First-principles data

HSE06-D3(BJ)//r2SCAN+rVV10 gives the reaction O-H* + HfCl4 → O-HfCl3* + HCl at a full inhibitor layer of benzotriazole (bound by benzotriazole + OH* → C6H4N3* + H2O; 2.1 per nm²) on a-SiO2 slab with 4.1 surface OH per nm² (surface cell area 1.45 nm²) (remark: not checked against measurements; one patch of a glass that a learned potential made; the slab has a lower form) an energy of the transition state with respect to the separated reactants of -0.33 eV, an activation barrier from the adsorbed state of 0.85 eV, a ΔE‡ shift of the TS level by the inhibitor (inhibited − uninhibited, best site on each) of 0.40 eV, an E(adsorbed products) − E(separated reactants) of -0.39 eV and a reaction energy from the separated reactants to the separated products of -0.24 eV.
rev-vdW-DF2//r2SCAN+rVV10 predicts that the reaction Mo(cht)(CO)2* + H2 → MoH(cht)(CO)2* + H* (with that H on an atom that held the fragment) on a-Si3N4 surface terminated by NH2 (4.3 nm⁻²) and NH (4.3 nm⁻²), with Mo(cht)(CO)2 chemisorbed through loss of CO from Mo(cht)(CO)3 (surface cell area 1.16 nm²) (remark: not checked against measurements; a lower path may exist; its edge-sharing tetrahedra may be unusually reactive; one patch of a glass that a learned potential made; the reference surface relaxed to a lower form; the slab has a lower form) has an energy of the transition state with respect to the separated reactants of 1.00 eV.
rev-vdW-DF2//r2SCAN+rVV10 gives the reaction [C4H12NSi]* + Ru(tmm)(CO)3 → [C4H12NSi]Ru(tmm)(CO)2* + CO (Ru(tmm)(CO)3 = tricarbonyl(trimethylenemethane)ruthenium) at a full inhibitor layer of bis(dimethylamino)dimethylsilane (bound by SiMe2(NMe2)2 + H* → SiC4H12N* + C2H7N; 1.7 per nm²), less one molecule per cell, on amorphous HfO2 with 6.7 OH per nm² (1.19 nm² cell) (remark: not checked against measurements; an unconfirmed saddle; one patch of a glass that a learned potential made) an energy of the transition state with respect to the separated reactants of 1.70 eV and an activation barrier from the adsorbed state of 2.45 eV.
r2SCAN+rVV10 gives the reaction HBpin → C6H12BO2* + H* (by C-H scission; HBpin = pinacolborane) on bare Ru(0001) (1.01 nm² cell) (remark: this method missed its lab check on barriers; other bonds change too) an energy of the transition state with respect to the separated reactants of -1.44 eV and a highest barrier measured from an on-path minimum of 0.59 eV.